The (001) surface of YAlGe (space group Cmcm) was studied in r²SCAN, where its electron work function equals 4.00 eV.
Within r²SCAN, Ca4Cu(001) (space group C2/m) is found to have an electron work function of 2.90 eV.